compound; case; method; remark; chemisorption or physisorption energy (negative if bound) [eV]; shift in adsorption energy vs. the clean surface (positive if weaker) [eV]
adsorbed H₂O on Ir(111) with preadsorbed O at 9.7 atoms/nm²; 1.03 nm² cell; r2SCAN+rVV10//rev-vdW-DF2; "the same calculation in rev-vdW-DF2 missed its lab check on clean surfaces; the layer rearranges into a higher form than its reference, and a lower one may exist; the search may have missed a lower arrangement of the layer"; -0.54; 0.16